Calculated properties

r2SCAN meta-GGA gives TiMo2GaC2 in P63/mmc a bare intraband plasma frequency ħω_p of 3.36 eV, a minimum principal-axis bare plasma energy ħω_p,min of 2.09 eV, an energy of the lowest-lying plasmon of 22.73 eV, an opaque-surface solar absorptance α_sol of 47 %, a luminous transmittance of a 10 nm thick film of 24 % and a bandwidth of hyperbolic dispersion of 0.00 eV.
r2SCAN meta-GGA gives Y3AsP2 in P-3m1 a bare intraband plasma frequency ħω_p of 1.76 eV, an energy of the lowest-lying plasmon of 10.91 eV, an opaque-surface solar absorptance α_sol of 63 %, a luminous transmittance of a 10 nm thick film of 41 %, a bandwidth of hyperbolic dispersion of 0.00 eV and an average interband contribution to Im(ε) in the 800–2500 nm range of 6.2.
r2SCAN meta-GGA gives PdAu5In2 in Pbam a bare intraband plasma frequency ħω_p of 6.86 eV, a plasmonic quality factor −ε1/ε2 at 633 nm of 0.59, an opaque-surface solar absorptance α_sol of 28 %, a luminous transmittance of a 10 nm thick film of 32 %, a bandwidth of hyperbolic dispersion of 0.00 eV and an average interband contribution to Im(ε) in the 800–2500 nm range of 17.
r2SCAN meta-GGA gives Y3Ni2Ir7 in R-3m a bare intraband plasma frequency ħω_p of 3.07 eV, a minimum principal-axis bare plasma energy ħω_p,min of 2.93 eV, an energy of the lowest-lying plasmon of 14.69 eV, a plasmonic quality factor −ε1/ε2 at 633 nm of 0.24, an opaque-surface solar absorptance α_sol of 34 % and a luminous transmittance of a 10 nm thick film of 15 %.
r2SCAN meta-GGA predicts that SrAu4Sb in F-43m has a bare intraband plasma frequency ħω_p of 3.52 eV, an energy of the lowest-lying plasmon of 9.63 eV, a threshold photon energy ħω_ib for interband absorption of 0.53 eV, a plasmonic quality factor −ε1/ε2 at 633 nm of 0.00, an opaque-surface solar absorptance α_sol of 46 % and a luminous transmittance of a 10 nm thick film of 24 %.
r2SCAN meta-GGA gives Ni4Cu2Zn3 in C2/m a bare intraband plasma frequency ħω_p of 5.16 eV, a minimum principal-axis bare plasma energy ħω_p,min of 4.85 eV, an energy of the lowest-lying plasmon of 11.42 eV, a plasmonic quality factor −ε1/ε2 at 633 nm of 0.44, an opaque-surface solar absorptance α_sol of 35 % and a luminous transmittance of a 10 nm thick film of 30 %.
r2SCAN meta-GGA predicts that Ir2Ga9 in Pc has a bare intraband plasma frequency ħω_p of 2.80 eV, a minimum principal-axis bare plasma energy ħω_p,min of 2.27 eV, an energy of the lowest-lying plasmon of 15.28 eV, an opaque-surface solar absorptance α_sol of 43 %, a luminous transmittance of a 10 nm thick film of 15 % and a bandwidth of hyperbolic dispersion of 0.00 eV.
r2SCAN meta-GGA predicts that Mg8AuAl2 in Immm has a bare intraband plasma frequency ħω_p of 5.26 eV, a minimum principal-axis bare plasma energy ħω_p,min of 5.01 eV, an energy of the lowest-lying plasmon of 11.66 eV, a plasmonic quality factor −ε1/ε2 at 633 nm of 0.80, an opaque-surface solar absorptance α_sol of 24 % and a luminous transmittance of a 10 nm thick film of 13 %.
r2SCAN meta-GGA predicts that BaMgIn2Ga2 in P-3m1 has a bare intraband plasma frequency ħω_p of 5.65 eV, a minimum principal-axis bare plasma energy ħω_p,min of 3.50 eV, an energy of the lowest-lying plasmon of 11.01 eV, a plasmonic quality factor −ε1/ε2 at 633 nm of 0.56, an opaque-surface solar absorptance α_sol of 33 % and a luminous transmittance of a 10 nm thick film of 22 %.
r2SCAN meta-GGA predicts that Ni2Cu in P-3m1 has a bare intraband plasma frequency ħω_p of 6.75 eV, a minimum principal-axis bare plasma energy ħω_p,min of 6.44 eV, an energy of the lowest-lying plasmon of 4.93 eV, a transparency window width above the plasmon energy of 0.00 eV, a plasmonic quality factor −ε1/ε2 at 633 nm of 0.68 and an opaque-surface solar absorptance α_sol of 28 %.
r2SCAN meta-GGA gives LaPd8Ga4 in I4/mmm a bare intraband plasma frequency ħω_p of 4.37 eV, a minimum principal-axis bare plasma energy ħω_p,min of 4.15 eV, a plasmonic quality factor −ε1/ε2 at 633 nm of 0.27, an opaque-surface solar absorptance α_sol of 37 %, a luminous transmittance of a 10 nm thick film of 26 % and a bandwidth of hyperbolic dispersion of 0.00 eV.
r2SCAN meta-GGA gives Au3Sn2Ge in Cmc21 a bare intraband plasma frequency ħω_p of 4.68 eV, a minimum principal-axis bare plasma energy ħω_p,min of 4.24 eV, an energy of the lowest-lying plasmon of 11.22 eV, a plasmonic quality factor −ε1/ε2 at 633 nm of 0.50, an opaque-surface solar absorptance α_sol of 29 % and a luminous transmittance of a 10 nm thick film of 16 %.
r2SCAN meta-GGA gives HoWC2 in Pnma a bare intraband plasma frequency ħω_p of 3.31 eV, a minimum principal-axis bare plasma energy ħω_p,min of 2.52 eV, an energy of the lowest-lying plasmon of 17.27 eV, an opaque-surface solar absorptance α_sol of 50 %, a luminous transmittance of a 10 nm thick film of 26 % and a bandwidth of hyperbolic dispersion of 0.00 eV.
r2SCAN meta-GGA gives Hf5In2Al in I4/mmm a bare intraband plasma frequency ħω_p of 3.79 eV, a minimum principal-axis bare plasma energy ħω_p,min of 2.59 eV, an energy of the lowest-lying plasmon of 14.78 eV, an opaque-surface solar absorptance α_sol of 42 %, a luminous transmittance of a 10 nm thick film of 23 % and a bandwidth of hyperbolic dispersion of 0.00 eV.
r²SCAN+rVV10 predicts that TiGeTe in P4/nmm has a bare intraband plasma frequency ħω_p of 2.94 eV, a minimum principal-axis bare plasma energy ħω_p,min of 1.13 eV, an energy of the lowest-lying plasmon of 18.05 eV, an opaque-surface solar absorptance α_sol of 53 %, a luminous transmittance of a 10 nm thick film of 26 % and a bandwidth of hyperbolic dispersion of 0.00 eV.
r2SCAN meta-GGA gives BaAg6Sn2 in P4/mmm a bare intraband plasma frequency ħω_p of 4.85 eV, an energy of the lowest-lying plasmon of 8.23 eV, a plasmonic quality factor −ε1/ε2 at 633 nm of 0.34, an opaque-surface solar absorptance α_sol of 37 %, a luminous transmittance of a 10 nm thick film of 31 % and a bandwidth of hyperbolic dispersion of 0.00 eV.
r2SCAN meta-GGA predicts that Ba2Pt6GaGe in R-3m has a bare intraband plasma frequency ħω_p of 3.24 eV, a minimum principal-axis bare plasma energy ħω_p,min of 1.75 eV, an energy of the lowest-lying plasmon of 11.24 eV, an opaque-surface solar absorptance α_sol of 47 %, a luminous transmittance of a 10 nm thick film of 28 % and a bandwidth of hyperbolic dispersion of 0.00 eV.
r2SCAN meta-GGA predicts that Ti4NiC2 in Cmcm has a bare intraband plasma frequency ħω_p of 3.15 eV, a minimum principal-axis bare plasma energy ħω_p,min of 1.59 eV, an energy of the lowest-lying plasmon of 18.32 eV, an opaque-surface solar absorptance α_sol of 46 %, a luminous transmittance of a 10 nm thick film of 29 % and a bandwidth of hyperbolic dispersion of 0.00 eV.
r2SCAN meta-GGA predicts that MgNiRh in Imma has a bare intraband plasma frequency ħω_p of 4.63 eV, a minimum principal-axis bare plasma energy ħω_p,min of 4.08 eV, an energy of the lowest-lying plasmon of 10.20 eV, a plasmonic quality factor −ε1/ε2 at 633 nm of 0.71, an opaque-surface solar absorptance α_sol of 30 % and a luminous transmittance of a 10 nm thick film of 25 %.
r2SCAN meta-GGA predicts that Ni2In-type MnPtGa has a bare intraband plasma frequency ħω_p of 6.71 eV, a minimum principal-axis bare plasma energy ħω_p,min of 6.57 eV, an energy of the lowest-lying plasmon of 14.84 eV, a plasmonic quality factor −ε1/ε2 at 633 nm of 0.16, an opaque-surface solar absorptance α_sol of 37 % and a luminous transmittance of a 10 nm thick film of 30 %.
r2SCAN meta-GGA predicts that Y6As3P2Se in C2/m has a bare intraband plasma frequency ħω_p of 3.36 eV, a minimum principal-axis bare plasma energy ħω_p,min of 3.25 eV, an energy of the lowest-lying plasmon of 1.00 eV, a transparency window width above the plasmon energy of 0.45 eV, an opaque-surface solar absorptance α_sol of 65 % and a luminous transmittance of a 10 nm thick film of 44 %.
r2SCAN meta-GGA gives VCuAu2 in P4/mmm a bare intraband plasma frequency ħω_p of 4.97 eV, a minimum principal-axis bare plasma energy ħω_p,min of 4.29 eV, a plasmonic quality factor −ε1/ε2 at 633 nm of 0.40, an opaque-surface solar absorptance α_sol of 36 %, a luminous transmittance of a 10 nm thick film of 19 % and a bandwidth of hyperbolic dispersion of 0.00 eV.
r2SCAN meta-GGA predicts that Pd5AgBi2 in I4/mmm has a bare intraband plasma frequency ħω_p of 5.03 eV, a minimum principal-axis bare plasma energy ħω_p,min of 4.53 eV, a plasmonic quality factor −ε1/ε2 at 633 nm of 0.24, an opaque-surface solar absorptance α_sol of 36 %, a luminous transmittance of a 10 nm thick film of 20 % and a bandwidth of hyperbolic dispersion of 0.00 eV.
r2SCAN meta-GGA predicts that La2Au4ZnSi3 in P-4m2 has a bare intraband plasma frequency ħω_p of 4.57 eV, a minimum principal-axis bare plasma energy ħω_p,min of 3.82 eV, an energy of the lowest-lying plasmon of 13.23 eV, an opaque-surface solar absorptance α_sol of 44 %, a luminous transmittance of a 10 nm thick film of 25 % and a bandwidth of hyperbolic dispersion of 0.00 eV.